First-principles data

Compound, Symmetry, Method, Remark, Net moment [μB per atom], lab value
Cr1 F6 Sc1, R32, r2SCAN+U, -, 0.00, -
As1 La1 Sr1 Te1, P4/mmm, DFT-PBE, -, 0.00, -
I6 Te1 Tl2, P21/c, r2SCAN+rVV10, -, 0.00, -
CuZnTi2O6, Pc, r2SCAN+U, the magnetic order is undecided, 0.10, -
N6 V2 Y3, I4/mmm, DFT-PBE, -, 0.00, -
As2Se2S, P21/m, r2SCAN+rVV10, -, 0.00, -
Sc7Ni6Sb7, I-4m2, DFT-PBE, -, 0.00, -
Zr2TiO3S3, P31m, r2SCAN+D4, -, 0.00, -
Li1 Lu1 O2, P3m1, PBE0, -, 0.00, -
Cu2 F7 Li9 O2, I4/mmm, r2SCAN+rVV10, -, 0.00, -
Cu2Co3O8, C2/m, DFT-r2SCAN, -, 0.38, -
Ge1 Hf1 Pt1, Pnma, DFT-r2SCAN, -, 0.00, -
As1 Hf3, C2/c, DFT-r2SCAN, -, 0.00, -
Nb2Mn3Fe, C2, DFT-r2SCAN, -, 0.00, -
Cu1 Nb2 O6, P21/c, DFT-r2SCAN, the magnetic order is undecided, 0.00, -
Lu1 Se4 U1, Imm2, DFT-r2SCAN, -, 0.00, -
Re5 Si3, I4/mcm, DFT-r2SCAN, -, 0.00, -
skutterudite EuFe4P12, -, DFT-r2SCAN, -, 0.31, -
Pt1 Si2 Y1, Cmcm, DFT-r2SCAN, -, 0.00, -
Cu1 Sc1 Sn1, R3m, DFT-PBE, -, 0.00, -
Pd2ZrIn, Fm-3m, DFT-PBE, -, 0.00, -
Au7 Sc22 Sm4, R-3, DFT-r2SCAN, 4f moments left out; the magnetic order is undecided, 0.05, -
Fe4 Mg1 O8 Zn1, R3m, r2SCAN+U, -, 0.71, "Mg0.5Zn0.5Fe2O4 (alloy, Fd-3m): saturation moment per atom 0.7 μB"
Cu3 Hf1 Li1 S4, P-43m, DFT-HSE06, -, 0.00, -
L12 HfPt3, -, DFT-PBE, -, 0.00, -
F6 Fe2 Na1, P1, r2SCAN+U, the magnetic order is undecided, 1.00, -
K1 Nb2 O4, Pmm2, DFT-r2SCAN, -, 0.04, -
Co2P, P4/nmm, r2SCAN+rVV10, -, 0.00, -
B6 Er1 Ta2, P6/mmm, DFT-PBE, 4f moments left out, 0.00, -
C10 Na1, Cmmm, r2SCAN+rVV10, -, 0.00, -
NaOH·2H2O, Pmn21, r2SCAN+rVV10, -, 0.00, -
Cs1 Mn4 Na1 P4, P-3m1, DFT-r2SCAN, -, 0.00, -